[TM] orthorhombic Ag2HgSnS2Se2 (No. 38) (remark: doubtful: the cells may differ in a second way, such as a distortion that only some of them made, so their differences needn't come from the stated change): energy per atom referenced to the Fmm2 atomic arrangement = -2.863 meV atom⁻¹
[PBE0-1/3] monoclinic Cs2SnBrCl3I2 (No. 8) (remark: doubtful: it includes the strain energy of another functional's geometry): energy per atom referenced to the Fmm2 atomic arrangement = 2.842 meV atom⁻¹
[LDA] orthorhombic Ag2ZnSnS2Te2 (No. 39) (remark: doubtful: it includes the strain energy of another functional's geometry): energy per atom referenced to the Fmm2 atomic arrangement = 39.81 meV atom⁻¹
[HSE06+D3(BJ)] orthorhombic Zr4N4AtI3 (No. 38) (remark: doubtful: it includes the strain energy of another functional's geometry): energy per atom referenced to the Fmm2 atomic arrangement = 0.826 meV atom⁻¹
[MS2] orthorhombic Mn3Al3SiGe2 (No. 39) (remark: doubtful: it includes the strain energy of another functional's geometry): energy per atom referenced to the Fmm2 atomic arrangement = -2.111 meV atom⁻¹
[HSE06] Zr2Ti2Si3GeTe4 (C2) (remark: doubtful: it includes the strain energy of another functional's geometry): energy per atom referenced to the Fmm2 atomic arrangement = -1.963 meV atom⁻¹
[HSE06] Ag2HgGeSe2Te2 (P1) (remark: doubtful: it includes the strain energy of another functional's geometry): energy per atom referenced to the Fmm2 atomic arrangement = 46.67 meV atom⁻¹
[HSE06] monoclinic Ag2CdSiSe2Te2 (No. 8): energy per atom referenced to the Fmm2 atomic arrangement = -3.473 meV atom⁻¹
[PET-OMat-S (machine-learned potential)] monoclinic Ag2CdSnSe2Te2 (No. 5): energy per atom referenced to the Fmm2 atomic arrangement = -4.287 meV atom⁻¹
[r2SCAN] monoclinic Li2HgSnS2Te2 (No. 5): energy per atom referenced to the Fmm2 atomic arrangement = -9.824 meV atom⁻¹
[LDA] orthorhombic Cu2ZnTiS2Se2 (No. 39) (remark: doubtful: it includes the strain energy of another functional's geometry): energy per atom referenced to the Fmm2 atomic arrangement = 64.27 meV atom⁻¹
[r2SCAN] Li2CdGeSe2Te2 (C2): energy per atom referenced to the Fmm2 atomic arrangement = -5.520 meV atom⁻¹